Simulation summary

1. MgSiO₃ post-perovskite (#63), Mg-site Cr (Cr_Mg), 1 of 12 replaced: HSE06 substitution energy 2.6 eV
2. wurtz-kesterite Ag₂ZnSiS₄, S-site Cl (Cl_S) (site 2 of 4), 1 of 16 replaced: r2SCAN+D3(BJ) substitution energy 1.8 eV